Q: What does HSE06 give for a Ta substitutional on Hf (Ta_{Hf}) in ferroelectric orthorhombic HfO2 (net magnetization 2 μB (q = -1), 1 μB (q = -2)) (remark: one charge is never the lowest (negative U); from an extrapolated curve; such values missed their lab check)?
A: The relaxation energy (charge -2, from the geometry of charge -1) is 2.09 eV and the Huang Rhys factor (charge -2, from the geometry of charge -1) is 83.